Computed values

Calculations on the reaction CH3NC* → CH3N* + C* on Mo(321) with r²SCAN+rVV10//rev-vdW-DF2 (remark: the same calculation in rev-vdW-DF2 missed its lab check) yield an activation barrier relative to the adsorbed reactant of 0.84 eV.
With RPBE//rev-vdW-DF2, we obtain for SiH3Cl* → SiH3* + Cl* on the Si-terminated tetragonal MoSi2(112) surface (remark: the reactant is unbound in this method, so this means little) an activation barrier relative to the adsorbed reactant of 0.52 eV.
Calculations on *Si3H8 → *SiH3SiH2SiH2 + *H on NbSi2(10-12) (Si-terminated) with optB88-vdW//rev-vdW-DF2 (remark: the same calculation in rev-vdW-DF2 missed its lab check; it probably has a faster way to split) yield an activation barrier relative to the adsorbed reactant of 0.05 eV and an apparent activation energy relative to the gas-phase reactant of -1.07 eV.
With optB88-vdW//rev-vdW-DF2, we obtain for the reaction Ir(EtCp)(chd)* → Ir(chd)* + (EtCp)* on Ir(211) (chd: 1,3-cyclohexadiene) (remark: the same calculation in rev-vdW-DF2 missed its lab check) an activation barrier relative to the adsorbed reactant of 0.11 eV and an apparent activation energy relative to the gas-phase reactant of -4.73 eV.
With optB88-vdW//rev-vdW-DF2, we obtain for the reaction Rh(CO)3* → Rh(CO)2* + CO* on Rh(111) (remark: the same calculation in rev-vdW-DF2 missed its lab check) an activation barrier relative to the adsorbed reactant of 0.20 eV.
With r²SCAN+rVV10//rev-vdW-DF2, we obtain for the reaction CH2CH* → CH2C* + H* on Ru(0001) (remark: the same calculation in rev-vdW-DF2 missed its lab check) an activation barrier relative to the adsorbed reactant of 0.09 eV.
With r²SCAN+rVV10//rev-vdW-DF2, we obtain for *AlHI → *AlI + *H over Cu(111) (remark: the same calculation in rev-vdW-DF2 missed its lab check; an adsorbate has partly split) an activation barrier relative to the adsorbed reactant of 0.30 eV.
Calculations on *CH3NHCCH2 → *CH2CNHCH2 + *H over Co(0001) with rev-vdW-DF2 (remark: this method missed its lab check) yield an activation barrier relative to the adsorbed reactant of 0.88 eV.